Q: What does HSE06 hybrid DFT give for PtAl4Ge (space group P4/mmm)?
A: The energy of formation is -0.55 eV per atom.

Q: What does PET-OMat-S (machine-learned potential) give for Ru2Al3 (space group I4/mmm)?
A: The lowest optical phonon at the zone centre (negative if imaginary) is 142.0 cm⁻¹.

Task: estimate the r2SCAN meta-GGA result for Na3Hg2In3Te8 (space group P-4) (remark: without LO-TO splitting).
Answer: top optical phonon 181 cm⁻¹

Task: estimate the r2SCAN+rVV10+SOC result for V2Pd (space group P4/nmm) (at 2 GPa).
Answer: volume 13.5 Å³ per atom